First-principles data

| compound | space group | case | theory | remark | result |
|---|---|---|---|---|---|
| amorphous InGaZnO4 of low density (5.24 g/cm³) | - | O atom (neighbours In at 2.13 Å (which has 5 O), In at 2.15 Å (6 O), In at 2.16 Å (6 O)), defect-free, quenched sample 2 | HSE06 ΔSCF on r²SCAN geometries | not checked against measurements; a learned potential made the glass | O 1s chemical shift in binding energy, referenced to the average of all O sites in the defect-free film -0.61 eV |
| In-Ga-O in the amorphous phase (In:Ga at. ratio 3:1) | - | O atom (of a hydroxyl; neighbours Ga at 1.91 Å (which has 5 O), Ga at 1.95 Å (5 O); H at 0.978 Å; 0.98 Å from the defect) at interstitial H (charge +1; as a hydroxyl; nearest metals Ga at 2.4 Å, In at 2.5 Å, Ga at 2.5 Å, In at 2.6 Å and In at 3.3 Å) | LAK ΔSCF on r²SCAN geometries | a learned potential made the glass; without the cell's charged background, about 0.2 eV higher per unit of positive charge | O 1s chemical shift in binding energy, referenced to the average of all O sites in the defect-free film 1.68 eV |
| amorphous HfO2 between TiN(001) electrodes with 5.2 more O per nm² | - | added O atom (bonded to 6 Ti at 2.19 to 2.24 Å; 4.3 Å into the electrode from the electrode's outer plane) at O on N's site (4.3 Å into the electrode from the electrode's outer plane) in a stack | PBEsol ΔSCF on r²SCAN geometries | atoms' shifts narrowly missed their lab check; one small model of the interface; the stack has a lower, rebuilt form; the shift's zero is unsure by a few tenths of an eV; includes this model's interface dipole | O 1s CLS vs. the mean BE 3–5.5 Å from the metal in defect-free a-HfO2 1.36 eV; O 1s ΔBE, initial-state part (ref. mean line 3–5.5 Å from the metal in defect-free a-HfO2) 2.21 eV; final-state binding-energy shift ΔE_final of O 1s w.r.t. the site average in pristine a-HfO2 at a distance of 3 to 5.5 Å from the metal -0.85 eV |
| monoclinic ZrO2 | P21/c | Pd on Zr's site, charge 0, atom: O with 1 Pd at 1.96 Å and 2 Zr at 2.09 to 2.12 Å, 2.0 Å from the defect | HSE06 ΔSCF on r²SCAN geometries | such values missed their lab check | ΔEB(O 1s) relative to the same site in the perfect lattice 0.55 eV; O 1s XPS chemical shift vs. the mean of all oxygen sites in the defect-free crystal 0.30 eV |
| bixbyite In2O3 | Ia-3 | Li on In's site, charge -2, on the In site with 6 O at 2.13 to 2.23 Å, atom: O with 1 Li at 2.06 Å and 3 In at 2.13 to 2.17 Å, 2.1 Å from the defect | HSE06 ΔSCF on r²SCAN geometries | such values missed their lab check | change in oxygen 1s binding energy from its perfect-crystal value -1.31 eV |
| amorphous HfO2/monolayer MoS2 stack | - | O atom (bonded to 1 O at 1.44 Å and 3 Hf at 2.29 to 2.32 Å; 1.4 Å from the defect's centre; 3.2 Å into the amorphous HfO2 from the interface) at an O dangling bond (backed by one Hf) (charge +1; 2.4 Å into the amorphous HfO2 from the interface) in a stack | HSE06 ΔSCF on HSE06+D3(BJ) geometries | atoms' shifts narrowly missed their lab check; one small model of the interface; atoms move off their sites | XPS binding-energy shift of O 1s from the same atom's defect-free value 3.13 eV |
| amorphous In-Zn oxide (In:Zn = 2:1) | - | O atom (neighbours Zn at 1.95 Å (which has 4 O), In at 2.09 Å (6 O), In at 2.11 Å (6 O)), defect-free, quenched sample 2 | HSE06 ΔSCF on r²SCAN geometries | not checked against measurements; a learned potential made the glass | O 1s chemical shift in binding energy, referenced to the average of all O sites in the defect-free film -0.55 eV |
| amorphous Ga2O3 | - | O atom (neighbours Ga at 1.86 Å (which has 4 O), Ga at 1.87 Å (5 O), Ga at 1.93 Å (5 O)), defect-free, quenched sample 4 | r²SCAN ΔSCF | not checked against measurements; a learned potential made the glass | O 1s chemical shift in binding energy, referenced to the average of all O sites in the defect-free film 0.11 eV |
| beta-silicon nitride | - | pair made of silicon-site phosphorus and nitrogen-site oxygen, charge -2, on the N site with 3 Si at 1.73 Å, atom: O with 2 Si at 1.63 Å, part of the defect | PBEsol ΔSCF on r²SCAN geometries | such values missed their lab check | O 1s core-level binding energy shift relative to substitutional O on the N site in charge state +1 -3.25 eV |
| Al2O3 on In-terminated InAs(001) | - | O atom (bonded to 1 Al at 1.80 Å and 2 In at 2.05 to 2.13 Å; 0.2 Å into the InAs from the interface) in a stack | HSE06 ΔSCF | atoms' shifts narrowly missed their lab check; one small model of the interface; includes this model's interface dipole | O 1s XPS peak shift towards higher binding energy from the average position inside the amorphous Al2O3 -1.31 eV |
| amorphous multicomponent oxide with In, Ga and Zn cations in a mole ratio of 5:1:3 | - | O atom (neighbours Zn at 1.95 Å (which has 4 O), In at 2.14 Å (6 O), In at 2.17 Å (5 O), In at 2.19 Å (6 O); 2.89 Å from the defect) at an O vacancy holding two H (charge 0; as two H on metals; the missing O was bonded to 2 In and 1 Zn; nearest metals In at 2.1 Å, In at 2.1 Å, Zn at 2.2 Å, In at 3.2 Å and Zn at 3.2 Å) | r²SCAN ΔSCF | not checked against measurements; a learned potential made the glass | O 1s chemical shift in binding energy, referenced to the average of all O sites in the defect-free film -0.09 eV |
| α-cristobalite SiO2(101) surface with 4.9 single silanol groups per nm² | - | O atom (in a molecule with no bond to the surface; bonded to C and Hf; accepting an H bond from O) of intact adsorbed Hf(MeCp)2Me(OMe), θ = 0.61 nm⁻² | HSE06 ΔSCF on r²SCAN+rVV10 geometries | not checked against measurements | core-level O 1s binding-energy shift (relative to O bonded to C and Hf in gaseous Hf(MeCp)2Me(OMe)) 0.40 eV |
| pristine W(110) | - | O atom (in ClMoO2; bonded to Mo, and to W of the surface; one of 2 alike) of reacted MoO2Cl2 (split into ClMoO2 (on W) and Cl (on W)), θ = 0.88 nm⁻² | PBEsol ΔSCF on r²SCAN+rVV10 geometries | not checked against measurements; other products may be lower | O 1s BE shift (after adding the work function of the surface without adsorbates, reference: O attached to Mo in MoO2Cl2 vapor) -3.32 eV |
| cuprite (copper(I) oxide) | - | pair made of hydrogen at an interstitial site and the copper vacancy, charge 0, atom: O with 3 Cu at 1.85 Å, 1.3 Å from the defect | HSE06 ΔSCF on r²SCAN geometries | such values missed their lab check | change in oxygen 1s binding energy from its perfect-crystal value -0.75 eV |
| (001)-oriented monoclinic HfO2 on amorphous SiO2 | - | O atom (bonded to 2 Si at 1.63 Å with an angle of 135°; 4.8 Å from the defect's centre; 4.0 Å into the amorphous SiO2 from the interface) at an O vacancy (charge 0; 3.5 Å into the amorphous SiO2 from the interface) in a stack | PBEsol ΔSCF on HSE06 geometries | atoms' shifts narrowly missed their lab check; one small model of the interface; includes this model's interface dipole | O 1s CLS vs. the average BE in the defect-free m-HfO2 interior 1.73 eV; initial-state component of the O 1s CLS vs. the mean line in the interior of pristine m-HfO2 0.20 eV; total minus initial-state O 1s binding-energy shift, both referenced to the average inside monoclinic HfO2 without the defect 1.53 eV |
| In2O3(001) (bixbyite, Ia-3) with an amorphous Al2O3 overlayer | - | O atom (bonded to 4 In at 2.13 to 2.24 Å; 7.5 Å into the bixbyite In2O3 from the interface) in a stack | PBEsol ΔSCF on HSE06 geometries | atoms' shifts narrowly missed their lab check; one small model of the interface | core-level O 1s binding-energy shift (relative to the mean line inside the bixbyite In2O3) -0.06 eV; initial-state part of the O 1s shift (relative to the mean line inside the bixbyite In2O3) -0.06 eV; final-state (screening) part of the O 1s shift (relative to the mean line inside the bixbyite In2O3) 0.00 eV |